GaAlP$_2$ (space group Pmc2$_1$) (strained +2.25% in shear between [010] and [001]) was studied in MACE-MPA-0 (machine-learned potential), where its E(ε) − E(0) equals 1.190 meV atom⁻¹ and its shear stress τ equals 0.809 GPa.

Within PBEsol, HfNiGeSi (space group Pmn21) (+1.2% biaxial strain in the (010) plane) is found to have a maximum first-shell Ni–neighbour separation r$_{max}$ of 2.436 Å and a (010) out-of-plane strain of -1.200 %.

Within PBE, CuBiTeSe (space group Pmc2$_1$) ((100) plane strained biaxially by +2%) is found to have a unit cell dimension a of 4.202 Å, a unit-cell parameter b of 4.457 Å, a length of lattice vector c of 12.88 Å, a calculated density of 6.594 g cm⁻³, a ⟨d$_{NN}$⟩ of 2.549 Å and a smallest first-neighbour distance of bismuth of 2.714 Å.

Mo3Nb3Al2C4 (space group P-3m1) (-1% uniaxial strain along [11-20]) was studied in LAK, where its cell volume per atom equals 13.2 Å^3/atom.

MgZn$_3$SSe$_3$ (space group Pm) ((001) plane strained biaxially by +2%) was studied in MACE-MPA-0 (machine-learned potential), where its cell volume per atom equals 24.0 Å^3/atom.

Within GLLB-SC, a free-standing 2D crystal of PbZnTe$_2$ (under an in-plane biaxial strain of -0.5%) is found to have a calculated direct gap E$_g$,dir of 2.223 eV.

Ti$_2$Ru$_4$NiAl$_3$ (space group P4mm) was studied in PBEsol, where its calculated density equals 7.923 g cm⁻³, its ⟨d$_{NN}$⟩ equals 2.573 Å, its unit cell dimension a equals 3.021 Å, its length of lattice vector c equals 14.69 Å and its mean bond length between the Ni site and its 14 nearest neighbours equals 2.746 Å.

Within LDA, KRbSn$_2$O$_3$ (space group R-3m) ((0001) plane strained biaxially by +1.6%) (remark: doubtful) is found to have a direction-averaged optical dielectric constant of 5.507.